With DFT-r2SCAN, we obtain for interstitial P in wurtzite BeO [P63mc] (remark: this charge state isn't settled) a net atomic charge of P from Bader analysis, defect charge state +5 of 3.90 e, a net atomic charge of P from Bader analysis, defect charge state +1 of 0.68 e, a net atomic charge of P from Bader analysis, defect charge state 0 of -0.04 e and a net atomic charge of P from Bader analysis, defect charge state -1 of -0.78 e.

Calculations on P substituting for Mo in free-standing monolayer 2H-MoTe2 with DFT-HSE06 (remark: such sites, shapes and spins missed their lab check) yield a Bader partial charge on the P atom, cell charge -1 of -0.27 e, a nearest-neighbour P–Te distance in charge state -2 of 2.62 Å and a Bader partial charge on the P atom, cell charge -2 of -0.20 e.

Calculations on P on Si's site in alpha-Si3N4 [P31c] (on the 6c site with 4 N neighbours at a mean 1.73 Å) with DFT-r2SCAN yield a net atomic charge of P from Bader analysis, defect charge state +1 of 3.62 e and a net atomic charge of P from Bader analysis, defect charge state -1 of 2.17 e.

Calculations on P(Mo) in 2H-MoSe2 with r2SCAN+rVV10 yield a net atomic charge of P from Bader analysis, defect charge state 0 of 0.20 e and a net atomic charge of P from Bader analysis, defect charge state -1 of 0.21 e.

Calculations on P(S) in 2H-MoS2 with r2SCAN+rVV10 yield a net atomic charge of P from Bader analysis, defect charge state -1 of -0.49 e.

With DFT-r2SCAN, we obtain for P(i) in α-Al2O3 a net atomic charge of P from Bader analysis, defect charge state +5 of 3.71 e, a net atomic charge of P from Bader analysis, defect charge state +4 of 2.83 e, a net atomic charge of P from Bader analysis, defect charge state +3 of 2.33 e, a net atomic charge of P from Bader analysis, defect charge state +1 of 0.65 e, a net atomic charge of P from Bader analysis, defect charge state -1 of -0.87 e and a net atomic charge of P from Bader analysis, defect charge state -3 of -2.27 e.